Simulation summary

At the r²SCAN+rVV10 level, (001)-oriented polar orthorhombic Hf0.5Zr0.5O2 (space group Pca2_1) between short-circuited tantalum-terminated TaN(111) electrodes (8 cation planes thick, ordered alloy, rock-salt TaN strained to fit the film, abrupt single-domain model, polarization counted from cubic fluorite, with 1 O added for each outermost cation at its top interface, polarized away from the top interface) (remark: the same calculation in HSE06 missed its lab check) shows an electron barrier height for polarization directed away from the interface of 0.88 eV, an electron SBH at the interface on the head side of the polarization vector of 1.80 eV, a p-type SBH (polarization away from the interface) of 3.74 eV and a hole Schottky barrier height with polarization pointing toward the interface of 2.83 eV. According to TASK on r²SCAN+rVV10 geometries, a short-circuited TiN(111)/AlN(0001)/TiN(111) capacitor with a wurtzite film and Ti-terminated electrodes (8 cation planes thick, rock-salt TiN strained to fit the film, abrupt single-domain model, with 2/3 N added for each outermost cation at its top interface, polarized toward the top interface) (remark: the same calculation in HSE06 missed its lab check) has an electron barrier height for polarization directed away from the interface of 2.73 eV, an electron SBH at the interface on the head side of the polarization vector of 3.70 eV, a p-type SBH (polarization away from the interface) of 3.30 eV and a hole Schottky barrier height with polarization pointing toward the interface of 2.33 eV. According to HSE06 band edges on the r²SCAN+rVV10 line-up, a shorted capacitor of tetragonal (P4mm) PbZr0.5Ti0.5O3 (001) between Pd(001) electrodes (16 cation planes thick, ending in (Zr,Ti)O2 below and PbO above, ordered alloy, fcc Pd strained to fit the film, single domain, polarized toward the top interface) (remark: this method missed its lab check; sensitive to the k-mesh; sensitive to spin) has an electron barrier height for polarization directed away from the interface of 2.09 eV, an electron SBH at the interface on the head side of the polarization vector of 2.30 eV, a p-type SBH (polarization away from the interface) of 1.44 eV and a hole Schottky barrier height with polarization pointing toward the interface of 1.23 eV. According to r²SCAN+rVV10, a shorted capacitor of wurtzite Al0.67Sc0.33N (0001) on Pt(111) and under Zr-ended ZrN(111) (8 cation planes thick, ordered alloy with zigzag chains of the rarer cation, fcc Pt and rock-salt ZrN strained to fit the film, abrupt single-domain model, polarized away from the top interface) (remark: the same calculation in HSE06 missed its lab check) has an electron barrier height for polarization directed away from the interface of 0.99 eV, an electron SBH at the interface on the head side of the polarization vector of 2.26 eV, a p-type SBH (polarization away from the interface) of 2.40 eV and a hole Schottky barrier height with polarization pointing toward the interface of 1.14 eV. According to PBEsol on r²SCAN+rVV10 geometries, (001)-oriented polar orthorhombic ZrO2 (space group Pca2_1) between short-circuited titanium-terminated TiN(111) electrodes (8 cation planes thick, rock-salt TiN strained to fit the film, abrupt single-domain model, polarization counted from cubic fluorite, with 1/2 O added and 1/2 H added for each outermost cation at its top interface, polarized toward the top interface) (remark: the same calculation in HSE06 missed its lab check) has an electron barrier height for polarization directed away from the interface of 0.72 eV, an electron SBH at the interface on the head side of the polarization vector of 0.59 eV, a p-type SBH (polarization away from the interface) of 3.16 eV and a hole Schottky barrier height with polarization pointing toward the interface of 3.29 eV. According to PBEsol with a finer k-mesh on r²SCAN+rVV10 geometries, (0001)-oriented wurtzite Al0.67Sc0.33N sandwiched between bottom Mo(110) and top Al(111) in short circuit (8 cation planes thick, ordered alloy with zigzag chains of the rarer cation, bcc Mo and fcc Al strained to fit the film, abrupt single-domain model, polarized toward the top interface) (remark: the same calculation in HSE06 missed its lab check) has an electron barrier height for polarization directed away from the interface of 0.79 eV, an electron SBH at the interface on the head side of the polarization vector of 0.84 eV, a p-type SBH (polarization away from the interface) of 2.03 eV and a hole Schottky barrier height with polarization pointing toward the interface of 1.98 eV. At the PBEsol on r²SCAN+rVV10 geometries level, a short-circuited capacitor of tetragonal P4mm PbZr0.5Ti0.5O3(001) with O-terminated RuO2(101) electrodes (11 cation planes thick, ending in (Zr,Ti)O2, ordered alloy, rutile RuO2 strained to fit the film, abrupt single-domain model) (remark: the same calculation in HSE06 missed its lab check; the electrode is strained by up to 5.5%; an electrode reconstructed; sensitive to spin) shows an electron barrier height for polarization directed away from the interface of 1.93 eV, an electron SBH at the interface on the head side of the polarization vector of 0.89 eV, a p-type SBH (polarization away from the interface) of 0.49 eV and a hole Schottky barrier height with polarization pointing toward the interface of 1.53 eV. According to r²SCAN+rVV10, a shorted capacitor of tetragonal (P4mm) PbTiO3 (001) between Fe(001) electrodes (17 cation planes thick, ending in PbO, bcc Fe strained to fit the film, abrupt single-domain model) (remark: the same calculation in HSE06 missed its lab check; carriers spilled into the film in r2SCAN+rVV10, so barriers and fields reflect a pinned band edge, not the interface; electrons in the film probably pin an interface's barrier) has an electron barrier height for polarization directed away from the interface of 0.59 eV, an electron SBH at the interface on the head side of the polarization vector of -0.04 eV, a p-type SBH (polarization away from the interface) of 1.42 eV and a hole Schottky barrier height with polarization pointing toward the interface of 2.05 eV. According to HSE06 band edges on the r²SCAN+rVV10 line-up, a wurtzite Al0.67Sc0.33N(0001) film sandwiched between two Mo(110) electrodes under short-circuit boundary conditions (8 cation planes thick, ordered alloy with zigzag chains of the rarer cation, bcc Mo strained to fit the film, abrupt single-domain model, with 1 N removed and 1 O added for each outermost cation at its top interface, polarized toward the top interface) (remark: this method missed its lab check) has an electron barrier height for polarization directed away from the interface of 1.20 eV, an electron SBH at the interface on the head side of the polarization vector of 1.23 eV, a p-type SBH (polarization away from the interface) of 2.91 eV and a hole Schottky barrier height with polarization pointing toward the interface of 2.88 eV. At the RPBE on r²SCAN+rVV10 geometries level, a polar orthorhombic Hf0.5Zr0.5O2(111) thin film (space group Pca2_1) with rhodium (111) top and bottom electrodes shorted together (6 cation planes thick, ordered alloy, fcc Rh strained to fit the film, abrupt single-domain model, polarization counted from cubic fluorite, with 1 O added for each outermost cation at its top interface, polarized toward the top interface) (remark: the same calculation in HSE06 missed its lab check) shows an electron barrier height for polarization directed away from the interface of 1.96 eV, an electron SBH at the interface on the head side of the polarization vector of 2.66 eV, a p-type SBH (polarization away from the interface) of 2.19 eV and a hole Schottky barrier height with polarization pointing toward the interface of 1.49 eV. At the HSE06 band edges on the r²SCAN+rVV10 line-up level, a shorted capacitor of polar (Pca21) ZrO2 (001) between W(110) electrodes (8 cation planes thick, bcc W strained to fit the film, abrupt single-domain model, polarization counted from cubic fluorite, with 1/2 O added and 1/2 H added for each outermost cation at its top interface, polarized away from the top interface) (remark: this method missed its lab check) shows an electron barrier height for polarization directed away from the interface of 1.85 eV, an electron SBH at the interface on the head side of the polarization vector of 2.30 eV, a p-type SBH (polarization away from the interface) of 3.69 eV and a hole Schottky barrier height with polarization pointing toward the interface of 3.24 eV. According to r²SCAN+rVV10, a ferroelectric Pca2_1 HfO2(111) film sandwiched between Ru(0001) electrodes under short-circuit conditions (8-cation-layer monodomain film, sharp interfaces, hcp Ru electrodes strained to the film lattice, P referenced to cubic fluorite) (remark: the same calculation in HSE06 missed its lab check) has an electron barrier height for polarization directed away from the interface of 2.10 eV, an electron SBH at the interface on the head side of the polarization vector of 2.34 eV, a p-type SBH (polarization away from the interface) of 2.85 eV and a hole Schottky barrier height with polarization pointing toward the interface of 2.61 eV. At the PBEsol with a finer k-mesh on r²SCAN+rVV10 geometries level, a wurtzite Al0.67Sc0.33N(0001) film sandwiched between two W(110) electrodes under short-circuit boundary conditions (8 cation planes thick, ordered alloy with zigzag chains of the rarer cation, bcc W strained to fit the film, abrupt single-domain model, with 2/3 N added for each outermost cation at its top interface, polarized toward the top interface) (remark: the same calculation in HSE06 missed its lab check) shows an electron barrier height for polarization directed away from the interface of 0.71 eV, an electron SBH at the interface on the head side of the polarization vector of 1.71 eV, a p-type SBH (polarization away from the interface) of 2.16 eV and a hole Schottky barrier height with polarization pointing toward the interface of 1.16 eV. According to r²SCAN+rVV10, a ferroelectric Pca2_1 HfO2(001) film sandwiched between Mo(110) electrodes under short-circuit conditions (d = 8 cation planes, bcc Mo electrodes pseudomorphically strained to the film, abrupt single-domain model, fluorite-referenced polarization (cubic reference), per top-interface outermost cation −1/2 O, +1/2 N, polarization facing the top interface) (remark: the same calculation in HSE06 missed its lab check) has an electron barrier height for polarization directed away from the interface of 1.82 eV, an electron SBH at the interface on the head side of the polarization vector of 1.52 eV, a p-type SBH (polarization away from the interface) of 3.14 eV and a hole Schottky barrier height with polarization pointing toward the interface of 3.43 eV. At the r²SCAN+rVV10 level, a tetragonal P42/nmc HfO2 (100) film sandwiched between Ir(110) electrodes under short-circuit conditions (8-cation-layer film on the polar-phase lattice, indexed pseudocubically, 4-fold axis in the plane parallel to the polar phase's long axis, fcc Ir coherently strained to the film, sharp interfaces, monodomain) (remark: the same calculation in HSE06 missed its lab check) shows a conduction band offset from the electrode Fermi level, mean of both interfaces of 2.21 eV and a hole Schottky barrier φ_p (top and bottom interface average) of 2.91 eV. At the TASK on r²SCAN+rVV10 geometries level, a ferroelectric Pca2_1 HfO2(001) film sandwiched between W(110) electrodes under short-circuit conditions (8 cation planes thick, bcc W strained to fit the film, abrupt single-domain model, polarization counted from cubic fluorite, with 1/2 H added for each outermost cation at its top interface, polarized toward the top interface) (remark: the same calculation in HSE06 missed its lab check) shows an electron barrier height for polarization directed away from the interface of 2.33 eV, an electron SBH at the interface on the head side of the polarization vector of 2.69 eV, a p-type SBH (polarization away from the interface) of 3.52 eV and a hole Schottky barrier height with polarization pointing toward the interface of 3.17 eV.